Calculated properties

## Zr_Cl in free-standing monolayer β-ZrNCl
HSE06 hybrid DFT results
remark: the spin is unsure; may be a broken-symmetry spin state; such sites, shapes and spins missed their lab check
spin magnetic moment per supercell, charge state +1: 0.0 Bohr magnetons

## N in place of O with additional H near the interface of amorphous SiO2 atop amorphous InGaZnO4 in model 2, a-SiO2 side of interface 1, d = 1.8 Å
HSE06 hybrid DFT results
remark: one site in one model
integrated spin density in charge state 0: 0.00 Bohr magnetons

## SiO2 on Si(001) under 1.5% biaxial tension, Si dangling bond (backed by three Si, a model of the Pb1 centre) near the interface, 1.1 Å into the Si from interface 1
HSE06 hybrid DFT results
remark: one site in one model
integrated spin density in charge state 0: 1 Bohr magnetons
Si–Si bond length, the shortest bond of the Si atom, in charge state 0: 2.332 Å
IAO atomic charge of Si for the defect in charge state 0: -0.12 e
Hirshfeld spin population of the most spin-polarized atom, Si, charge state 0: 0.57 Bohr magnetons

## an N vacancy near the interface of Si3N4 on Si(111), 2.9 Å into the amorphous Si3N4 from interface 2, at a site bonded to 3 Si
HSE06 hybrid DFT results
remark: one site in one model
integrated spin density in charge state +1: 0.00 Bohr magnetons
shortest Si-Si distance across the vacancy in charge state +1: 2.31 Å

## Cl on an outer site of N in free-standing monolayer MoSi2N4
HSE06 hybrid DFT results
remark: such sites, shapes and spins missed their lab check
spin magnetic moment per supercell, charge state +2: 0.0 Bohr magnetons
nearest-neighbour Cl–Si distance in charge state +2: 2.30 Å
net Bader charge of Cl in the +2 charge state: -0.78 e
spin magnetic moment per supercell, charge state 0: 0.0 Bohr magnetons
nearest-neighbour Cl–Si distance in charge state 0: 2.19 Å
net Bader charge of Cl in the 0 charge state: -0.75 e

## interstitial H near the a-HfO2/a-In3GaZn2O8 interface, 0.2 Å deep in the amorphous HfO2 measured from interface #1, number of bonds: 1 to O for charge +1 e, 1 to In and 1 to Zn for charge -1 e
HSE06 hybrid DFT results
remark: one site in one model
integrated spin density in charge state -1: 0.00 Bohr magnetons
closest-neighbor bond length of the H atom, to Zn, charge state -1: 1.747 Å
IAO atomic charge of H for the defect in charge state -1: -0.33 e

## O3≡Si• center with its central Si replaced by Sb near the polar-face 4H-SiC/SiO2 interface, 4.6 Å into the amorphous SiO2 from interface 1, the Si face (0001) of 4H-SiC against SiO2
HSE06 hybrid DFT results
remark: one site in one model
integrated spin density in charge state 0: 0.00 Bohr magnetons
closest-neighbor bond length of the Sb atom, to O, charge state 0: 1.936 Å
IAO atomic charge of Sb for the defect in charge state 0: 1.55 e

## free-standing 2H-WS2 monolayer with an adsorbed B atom
HSE06 hybrid DFT results
remark: the same atoms are lower as another defect; such sites, shapes and spins missed their lab check
spin magnetic moment per supercell, charge state -1: 0.0 Bohr magnetons
nearest-neighbour B–S distance in charge state -1: 1.82 Å
net Bader charge of B in the -1 charge state: 1.11 e

## vacant O site near the boundary between non-crystalline Al2O3 and non-crystalline InGaZnO4, 0.7 Å deep in the a-InGaZnO4 layer measured from interface 2, bonded to 1 Al, 1 Ga and 1 In
HSE06 hybrid DFT results
remark: one site in one model
integrated spin density in charge state 0: 0.00 Bohr magnetons
minimum cross-vacancy Al-Ga distance, q = 0: 2.63 Å

## single oxygen vacancy flanked by 2 N that substitute for 2 O, near the interface of amorphous HfO2 on amorphous In2O3, a-HfO2 side of interface 1, d = 0.0 Å
HSE06 hybrid DFT results
remark: one site in one model; the defect moves or rebonds away from this site
integrated spin density in charge state +1: 1 Bohr magnetons
Hirshfeld spin population of the most spin-polarized atom, N, charge state +1: 0.71 Bohr magnetons

## an O vacancy near the interface of amorphous Al2O3 on amorphous SiO2, 0.5 Å into the amorphous SiO2 from interface 1, at a site bonded to 1 Al + 1 Si
HSE06 hybrid DFT results
remark: one site in one model
integrated spin density in charge state +1: 1 Bohr magnetons
minimum cross-vacancy Si-Al distance, q = +1: 3.23 Å
Hirshfeld spin population of the most spin-polarized atom, Si, charge state +1: 0.52 Bohr magnetons

## interstitial H near the a-HfO2/a-InGa3Zn2O8 interface, d = 3.3 Å from interface 2 into a-InGa3Zn2O8, bonding: 1 O (q = +1), 1 O (q = -1)
HSE06 hybrid DFT results
remark: one site in one model; the H stays a proton, with its electrons on the stack's own atoms
integrated spin density in charge state -1: 0.00 Bohr magnetons
closest-neighbor bond length of the H atom, to O, charge state -1: 0.972 Å
IAO atomic charge of H for the defect in charge state -1: 0.37 e

## nitrogen atom replacing tellurium in a free-standing 2H-WTe2 monolayer
HSE06 hybrid DFT results
remark: such sites, shapes and spins missed their lab check
spin magnetic moment per supercell, charge state -1: 0.0 Bohr magnetons
nearest-neighbour N–W distance in charge state -1: 1.99 Å
net Bader charge of N in the -1 charge state: -1.36 e

## interstitial O near the a-HfO2/a-InGaZn4O7 interface, 1.9 Å from interface 1 in a-HfO2, coordinated by 2 Hf and 1 O in the +2 charge state and by 4 Hf in the -2 charge state
HSE06 hybrid DFT results
remark: one site in one model
integrated spin density in charge state -2: 0.00 Bohr magnetons
closest-neighbor bond length of the O atom, to Hf, charge state -2: 2.111 Å
IAO atomic charge of O for the defect in charge state -2: -0.81 e

## an O vacancy near the interface of Al2O3 on cation-terminated In0.5Ga0.5As(001), 3.3 Å into the amorphous Al2O3 from interface 2, the lower cation-terminated (001) face of In0.5Ga0.5As against Al2O3, at a site bonded to 3 Al
HSE06 hybrid DFT results
remark: one site in one model
integrated spin density in charge state 0: 0.00 Bohr magnetons
shortest Al-Al distance across the vacancy in charge state 0: 2.61 Å

## an N vacancy with added S near the interface of SiO2 on Si3N4, 1.1 Å into the amorphous SiO2 from interface 1
HSE06 hybrid DFT results
remark: one site in one model
integrated spin density in charge state 0: 1 Bohr magnetons
closest-neighbor bond length of the S atom, to Si, charge state 0: 2.067 Å
IAO atomic charge of S for the defect in charge state 0: -0.44 e
Hirshfeld spin population of the most spin-polarized atom, Si, charge state 0: 0.51 Bohr magnetons

## Sn on Ga's site in free-standing monolayer GaS
HSE06 hybrid DFT results
remark: such sites, shapes and spins missed their lab check
spin magnetic moment per supercell, charge state -1: 0.0 Bohr magnetons
nearest-neighbour Sn–S distance in charge state -1: 2.56 Å
net Bader charge of Sn in the -1 charge state: 0.78 e

## hydrogen atom replacing selenium in a free-standing GaSe monolayer
HSE06 hybrid DFT results
remark: such sites, shapes and spins missed their lab check
spin magnetic moment per supercell, charge state -1: 0.0 Bohr magnetons
nearest-neighbour H–Ga distance in charge state -1: 1.57 Å
net Bader charge of H in the -1 charge state: -0.40 e

## O on S's site beside a vacancy of S across the layer in free-standing monolayer 2H-MoS2
HSE06 hybrid DFT results
remark: such sites, shapes and spins missed their lab check
spin magnetic moment per supercell, charge state -1: 1 Bohr magnetons
nearest-neighbour O–Mo distance in charge state -1: 2.03 Å
net Bader charge of O in the -1 charge state: -1.11 e

## H interstitial inside the layer of free-standing monolayer 2H-MoTe2
HSE06 hybrid DFT results
remark: such sites, shapes and spins missed their lab check
spin magnetic moment per supercell, charge state +1: 0.0 Bohr magnetons
nearest-neighbour H–Mo distance in charge state +1: 1.99 Å
net Bader charge of H in the +1 charge state: -0.36 e
spin magnetic moment per supercell, charge state 0: 1 Bohr magnetons
nearest-neighbour H–Mo distance in charge state 0: 1.87 Å
net Bader charge of H in the 0 charge state: -0.31 e

## V_Se–Mo_Se vacancy–substitution complex, coplanar, in isolated monolayer 2H-MoSe2
HSE06 hybrid DFT results
remark: such sites, shapes and spins missed their lab check
spin magnetic moment per supercell, charge state +1: 1 Bohr magnetons

## an extra Sn atom in amorphous SiOₓ with x = 1.5, charge +2, mean over cells' lowest sites
r2SCAN meta-GGA results
remark: the glass is a bond-switching model
net spin moment: 0 Bohr magnetons

## W substituting for In, with extra H, close to the interface of amorphous Al2O3 with bixbyite-type In2O3(001), located in bixbyite-type In2O3 at a distance of 3.7 Å from interface 1
HSE06 hybrid DFT results
remark: one site in one model
integrated spin density in charge state +1: 1 Bohr magnetons
Hirshfeld spin population of the most spin-polarized atom, W, charge state +1: 0.80 Bohr magnetons

## an O vacancy with added H near the interface of HfO2/SiO2 on Si0.75Ge0.25(001) strained to Si, 0.1 Å into the amorphous SiO2 from interface 1, the upper (001) face of Si0.75Ge0.25 against SiO2
HSE06 hybrid DFT results
remark: one site in one model
integrated spin density in charge state -1: 0.00 Bohr magnetons
closest-neighbor bond length of the H atom, to Si, charge state -1: 1.533 Å
IAO atomic charge of H for the defect in charge state -1: -0.19 e

## isolated Ti adatom on free-standing single-layer antimonene (β phase)
HSE06 hybrid DFT results
remark: such sites, shapes and spins missed their lab check
spin magnetic moment per supercell, charge state -1: 1 Bohr magnetons
nearest-neighbour Ti–Sb distance in charge state -1: 2.61 Å
net Bader charge of Ti in the -1 charge state: 1.22 e

## SiO2 on Si0.75Ge0.25(110) strained to Si, Si dangling bond (backed by three Si, a centre of the Pb family) near the interface, 1.0 Å into the Si0.75Ge0.25 from interface 1
HSE06 hybrid DFT results
remark: one site in one model
integrated spin density in charge state -1: 0.00 Bohr magnetons
Si–Si bond length, the shortest bond of the Si atom, in charge state -1: 2.347 Å
IAO atomic charge of Si for the defect in charge state -1: -0.35 e

## an O vacancy with added S near the interface of amorphous Al2O3 on amorphous InGaZn4O7, 0.2 Å into the amorphous Al2O3 from interface 1
HSE06 hybrid DFT results
remark: one site in one model
integrated spin density in charge state +1: 1 Bohr magnetons
closest-neighbor bond length of the S atom, to Zn, charge state +1: 2.268 Å
IAO atomic charge of S for the defect in charge state +1: -0.40 e
Hirshfeld spin population of the most spin-polarized atom, S, charge state +1: 0.38 Bohr magnetons

## an O vacancy with added N near the interface of orthorhombic Hf0.5Zr0.5O2(100) on amorphous SiO2, 0.3 Å into the orthorhombic Hf0.5Zr0.5O2 from interface 1
HSE06 hybrid DFT results
remark: one site in one model
integrated spin density in charge state +3: 2 Bohr magnetons
closest-neighbor bond length of the N atom, to O, charge state +3: 1.209 Å
IAO atomic charge of N for the defect in charge state +3: -0.17 e
Hirshfeld spin population of the most spin-polarized atom, N, charge state +3: 0.94 Bohr magnetons

## an O vacancy near the interface of amorphous ZrO2 on amorphous Al2O3, 0.5 Å into the amorphous Al2O3 from interface 2, at a site bonded to 2 Al + 1 Zr
HSE06 hybrid DFT results
remark: one site in one model
integrated spin density in charge state 0: 0.00 Bohr magnetons
minimum cross-vacancy Al-Zr distance, q = 0: 2.89 Å

## interstitial H near the Si0.75Ge0.25/Si(001) heterointerface, Si0.75Ge0.25 coherent with the Si substrate, 6.8 Å into the Si from interface 1, bonded to 2 Si at charge +1, bonded to 1 Si at charge -1
HSE06 hybrid DFT results
remark: one site in one model
integrated spin density in charge state -1: 0.00 Bohr magnetons
closest-neighbor bond length of the H atom, to Si, charge state -1: 1.713 Å
IAO atomic charge of H for the defect in charge state -1: -0.24 e

## V_O with added H near the a-HfO2/a-Al2O3 interface, a-Al2O3 side of interface 1, d = 0.1 Å
HSE06 hybrid DFT results
remark: one site in one model
integrated spin density in charge state 0: 1 Bohr magnetons
closest-neighbor bond length of the H atom, to Al, charge state 0: 1.651 Å
IAO atomic charge of H for the defect in charge state 0: -0.27 e
Hirshfeld spin population of the most spin-polarized atom, Hf, charge state 0: 0.42 Bohr magnetons

## an O vacancy with added N near the interface of amorphous Al2O3 on amorphous InGa3Zn2O8, 5.2 Å into the amorphous Al2O3 from interface 1
HSE06 hybrid DFT results
remark: one site in one model
integrated spin density in charge state +2: 1 Bohr magnetons
closest-neighbor bond length of the N atom, to O, charge state +2: 1.34 Å
IAO atomic charge of N for the defect in charge state +2: -0.35 e
Hirshfeld spin population of the most spin-polarized atom, N, charge state +2: 0.58 Bohr magnetons